Calculated properties

formula; symmetry; system; method; remark; isotropic hyperfine parameter a for ³³S [MHz]; ³³S anisotropic hf interaction constant b (A_parallel = a_iso + 2b) [MHz]
Ge; -; (S_Ge–Ga_Ge) defect complex, at the measured lattice, charge 0, spin 1/2, about C3v symmetry, nucleus: S with 3 Ge at 2.48 to 2.49 Å and 1 Ga at 2.52 Å, part of the defect, 2.48 Å from the atom with the most spin; PBEsol on HSE06 geometries; "the cell is far too small for this state; sensitive to the k-mesh; the isotropic part lacks core polarization"; 154; 2.24
OZn; -; S_O, charge +1, spin 1/2, about C1 symmetry, nucleus: S with 4 Zn at 2.26 to 2.28 Å, part of the defect and with the most spin; r2SCAN on HSE06 geometries; "this charge is never the stable one; not fully relaxed; probably depends on the cell's size; sensitive to the k-mesh; the isotropic part lacks core polarization"; 7.37; 10.7
Si; -; (Te_Si–S_Si) defect complex, charge +1, spin 1/2, about Cs symmetry, nucleus: S with 3 Si at 2.29 to 2.31 Å, part of the defect, 2.31 Å from the atom with the most spin; HSE06; "probably depends on the cell's size; sensitive to the k-mesh; the isotropic part lacks core polarization"; 146; 2.02
monoclinic HfO2; P21/c; Ba on Hf's site next to S on O's site, charge +1, spin 1/2, on the O site with 3 Hf at a mean 2.08 Å, about C1 symmetry, nucleus: S with 2 O at 1.66 to 2.02 Å, 3 Hf at 2.48 to 3.21 Å and 1 Ba at 2.84 Å, part of the defect and with the most spin; HSE06; "this charge is never the stable one; the isotropic part lacks core polarization"; 206; 53.4